Within SevenNet-l3i5 (machine-learned potential), the Al₃ZnLa₃Si₂ (101̄0) surface (space group P6̄2m) (film thickness 18.7 Å) is found to have a surface energy per unit area of 0.86 J m⁻².
Within r2SCAN, the (001) surface of Mg2Y (space group I41/amd) (13.8 Å film) is found to have a near-Fermi-level density of states (DOS, window half-width ≈ 0.2 eV) of 1.004 states/eV per atom.
Bi substituting for Sn in Pb3SnS4 (space group Pm) (1 in 4) was studied in vdW-DF2 (remark: doubtful: it includes the strain energy of another functional's geometry), where its substitution energy E_sub equals 1.00 eV.
An atomically thin sheet of PtSn₄S₅Se₅ (space group Cm) (thickness of 2 layers) was studied in rSCAN (remark: doubtful), where its electron affinity (EA) equals 5.15 eV.
Within optB88-vdW, Ti₂Ge (space group P4/nmm) (remark: doubtful: it includes the strain energy of another functional's geometry) is found to have a ΔE_f of -0.55 eV per atom.
Within optPBE-vdW, Y₈BTe₄S₃ (space group R3̄m) is found to have a near-Fermi-level density of states (DOS, window half-width ≈ 0.4 eV) of 0.346 states/eV per atom.
As substituting for Te in HfSnS2Te2 (space group Imma) (1 in 8) was studied in PBEsol, where its substitution energy E_sub equals 0.96 eV.
Within HSE06, Ga3Al5As8 (space group Pmm2) is found to have a theoretical maximum gap around the Fermi energy of 2.092 eV and a theoretical electronic gap between occupied and empty levels of 2.092 eV.
Within optB88-vdW, the Sb_Si defect (next to 3 Ge and 1 Sn) in Si₂GeSn (space group R3̄m) (1 out of 16) is found to have a near-Fermi-level density of states (DOS, window half-width ≈ 0.4 eV) of 0.171 states/eV per atom.
Within PBEsol, the P_O defect (next to 2 Ru) in Ru₂ZrBa₃O₉ (space group P6₃/mmc) (1 out of 18) is found to have a near-Fermi-level density of states (DOS, window half-width ≈ 0.4 eV) of 0.421 states/eV per atom.
The V_N⁰ defect in NbN (space group P6̄2m) (36-atom cell, N-rich growth conditions) was studied in PET-MAD-S 1.6 (machine-learned potential), where its energy of formation equals 2.85 eV.
The (110) surface of MgTm (space group Pm-3m) (5.4 Å film) was studied in rev-vdW-DF2+U, where its work function equals 3.45 eV.
In4Ga3AlP8 (space group Cm) was studied in HSE06, where its theoretical maximum gap around the Fermi energy equals 1.729 eV and its theoretical electronic gap between occupied and empty levels equals 1.729 eV.
The Co_Zn defect in ZnRuMn₂N (space group P4/mmm) (1 out of 8) was studied in HISS, where its total spin moment per cell equals 5.315 μB and its maximum site-projected spin moment equals 3.538 μB.
Within PBEsol, the N_O defect in AuNi₃O (space group Pm3̄m) (1 out of 7) is found to have a near-Fermi-level density of states (DOS, window half-width ≈ 0.4 eV) of 1.280 states/eV per atom.
Nb₂TaC₃ (space group P4/nmm) was studied in PET-OMAD-S (machine-learned potential), where its C44 equals 105.6 GPa, its isotropic Poisson ratio (VRH) equals 0.283, its v_L (polycrystal) equals 6.831 km s⁻¹, its isotropic aggregate V_S equals 3.758 km s⁻¹ and its elastic Debye temperature θ_D equals 560.7 K.